r2SCAN meta-GGA gives ScTiCo2 (Fm-3m) (remark: metallic, and in good metals electrons carry most of the heat) a Pugh's ratio B/G of 1.66, a speed of longitudinal sound waves of 6.18 km s⁻¹, a shear wave velocity of 3.57 km s⁻¹, a v_m of 3.96 km s⁻¹, a Debye temperature of 485 K and a lower limit of lattice thermal conductivity of 1.3 W/m·K. r2SCAN meta-GGA predicts that Sr2Au3Ga4Sn (P-4m2) (remark: metallic, and in good metals electrons carry most of the heat) has a Pugh's ratio B/G of 3.12, a speed of longitudinal sound waves of 3.41 km s⁻¹, a shear wave velocity of 1.62 km s⁻¹, a v_m of 1.82 km s⁻¹, a Debye temperature of 193 K and a lower limit of lattice thermal conductivity of 0.47 W/m·K.